DFT results

Within DFT (PBEsol), rhombohedral La₂Rh (space group R-3m) (biaxially strained by -1.6% in the (0001) plane) is found to have a lowest zone-center optical phonon frequency (negative if imaginary) of 67.55 cm-1.

Within HISS, orthorhombic Ti₂Rh₄SiGe (space group Cmmm) is found to have a lowest zone-center optical phonon frequency (negative if imaginary) of 36.06 cm-1.